Computed values

| formula | symmetry | case | method | surface energy [J m⁻²] |
|---|---|---|---|---|
| CuBe3BS5 | C2221 | (510) surface | r2SCAN | 0.62 |